First-principles data

When trigonal thallium strontium chromium chloride TlSrCrCl₆ (No. 163) is calculated with r2SCAN+U+rVV10, the band center ε_3p − E_VBM of occupied Cl states is -2.17 eV.

We ran r2SCAN on EuIrIn4 (Cmcm) and found that its 5s orbital population per In atom (occupied states) is 1.1, its indium 5s band centre (filled states only, Fermi level at zero) is -5.53 eV, its 5p orbital population per In atom (occupied states) is 1.9 and its indium 5p band centre (filled states only, Fermi level at zero) is -3.02 eV.

When hexagonal Ta-Co-Ga compound Ta₆CoGa₂ (No. 189) is calculated with r2SCAN, the 11 component of the elastic stiffness tensor in Voigt notation is 346 GPa, the 12 component of the elastic stiffness tensor in Voigt notation is 126 GPa, the 13 component of the elastic stiffness tensor in Voigt notation is 164 GPa, the 33 component of the elastic stiffness tensor in Voigt notation is 293 GPa and the 44 component of the elastic stiffness tensor in Voigt notation is 115 GPa.

We ran r2SCAN+rVV10 on cubic francium bromide FrBr (No. 225) and found that its E_hull is 55 meV/atom, its mass density is 5.03 g/cm3 and its SOC-corrected formation energy is -1.938 eV/atom.

We ran r2SCAN on tetragonal La-Au-Zn compound La₂AuZn₇ (No. 115) and found that its shortest Zn–Zn distance is 2.46 Å, its distance between the nearest gold and zinc atoms is 2.59 Å and its distance between the nearest lanthanum and zinc atoms is 3.33 Å.

We ran r2SCAN on orthorhombic Au₄Y₃Ge₂Si₂ (No. 71) and found that its average net Bader charge per Y atom is 1.73 e, its average net Bader charge per Au atom is -0.91 e, its average net Bader charge per Ge atom is -0.90 e and its average net Bader charge per Si atom is 0.13 e.

We ran r2SCAN+rVV10 on orthorhombic CdCu₂GeTe₂Se₂ (No. 42) and found that its V_zz at the Se nucleus is 26.4 ×10²¹ V/m² and its asymmetry parameter η of the Se EFG tensor is 0.06.

We ran r2SCAN on monoclinic AgPtS₂O₈ (No. 12) and found that its rigidity modulus is 21.3 GPa, its modulus of elasticity is 56.0 GPa, its Poisson ratio (ν) is 0.31, its mass density is 5.21 g/cm3, its hydrostatic bulk modulus is 39.6 GPa and its universal elastic anisotropy index is 2.8.